{"formula": "C", "case": "atomically thin sheet, under an in-plane biaxial strain of +1.2%", "xc": "GGA-PBE", "energy difference ΔE with respect to the unstrained lattice [meV atom⁻¹]": 8.876, "average in-plane stress (tensile positive) [N/m]": 4.682}